Simulation summary

At the HSE06 on r²SCAN geometries level, an O atom (bonded to 3 In and 1 Zn; 3.17 Å from the defect) at an O vacancy holding one H (charge +1; as H on metal; the missing O was bonded to 3 In; nearest metals In at 2.0 Å, In at 2.2 Å, In at 2.3 Å, Ga at 3.2 Å and Zn at 3.6 Å) in amorphous InGaZnO4 of low density (4.75 g/cm³) (remark: such values missed their lab check; a learned potential made the glass) shows a ¹⁷O quadrupole coupling C_Q (eQV_zz/h) of 2.70 MHz.